bare W(110) versus amorphous Si3N4 with 4.3 NH2 and 4.3 NH per nm², initial uptake of dicarbonyl(methylcyclopentadienyl)(nitrosyl)molybdenum after the inhibitor acetic acid (100 Pa; a full layer wherever it stays), precursor at 10 Pa; transition-state theory on optB88-vdW//r²SCAN+rVV10 (no better than guessing on published processes) (remark: r2SCAN+rVV10 missed its lab check on sticking probabilities; first steps on ideal surfaces, not a film's selectivity; one patch of a glass that a learned potential made; the slab has a lower form; this approach missed its lab check on selectivity; uptake on Si3N4 may be too high; uptake on W(110) is rough); log10 of the ratio of the uptake rate on W(110) to that on Si₃N₄ at 150 °C: -5.2; log10 of the ratio of the uptake rate on W(110) to that on Si₃N₄ at 250 °C: -4.9; log10 of the ratio of the uptake rate on W(110) to that on Si₃N₄ at 350 °C: -4.6